Simulation summary

Task: estimate the DFT (PBE) result for Ga substituting for Si (site 2 of 4) in PtPdSi2 (Cc) (12.5% Ga).
Answer: lattice constant a 7.039 Å, cell parameter along the b axis 12.28 Å, c-axis lattice parameter 5.669 Å, avg. dopant–NN distance (8 neighbors) 2.658 Å and relative change in volume per atom 0.723 %

Q: What does rev-vdW-DF2 give for a two-dimensional crystal of Sn2SSe (Pmc2_1, No. 26) (2 layers)?
A: The cleavage energy is 0.49 J/m^2.

Task: estimate the DFT-LDA result for TaNi3(100) (Pmmn, No. 59) (8.5 Å film) (remark: doubtful: it includes the strain energy of another functional's geometry).
Answer: surface energy σ 2.72 J/m^2

Q: What does PET-OMat-S (machine-learned potential) give for Ga6Al2In4As3Sb9 (Cm, No. 8)?
A: The G_Hill is 25.15 GPa, the isotropic Young's modulus in the Voigt–Reuss–Hill (VRH) scheme is 63.56 GPa, the maximum phonon frequency at Γ (simulation cell) is 302.4 cm^-1, the mixing enthalpy with respect to R3m Ga2Al2AsSb3 and R3m Ga2In2AsSb3 is -1.789 meV atom⁻¹, the Poisson's ratio (Hill) is 0.264 and the empirical-model Hv is 3.797 GPa.

Q: What does DFT (r2SCAN) give for NiAs-type chromium antimonide(10-10) (7.0 Å film) (remark: doubtful: it includes the strain energy of another functional's geometry)?
A: The surface energy σ is 0.95 J/m^2.

Task: estimate the DFT-LDA result for a two-dimensional crystal of ZrSnS4 (C2/m, No. 12) (1 layer).
Answer: ΔHf -0.99 eV/atom

Q: What does PBE+D3(BJ) give for In5P2As2Sb(100) (Imm2, No. 44) (6.6 Å film)?
A: The surface energy σ is 0.69 J/m^2.

Task: estimate the PBE+D3(BJ) result for a sheet of Cu2Sb2Se5 (P-3m1) (1 layer).
Answer: cleavage energy 0.47 J/m^2